DFT results

Crystal, Symmetry, Case, Theory, Remark, Result
Cd2Sb2O7 (cadmium pyroantimonate), Fd-3m, -, r2SCAN+rVV10, -, bulk modulus B_0 183 GPa
Ni2Se (1 1 0) surface, P4/nmm, non-spin-polarized, r2SCAN, perhaps lowered by a distortion, E_surf 0.6 J/m2
YHf3O, Pm-3m, -, r2SCAN, -, magnetization M 0.0 Bohr magnetons per atom
Cd4TeSe3, Pmm2, -, an optimally tuned hybrid (PBE-based), -, tuned amount of Fock exchange in the short range 34.0 %; Wannier function spread (tuning orbital) 3.42 Å²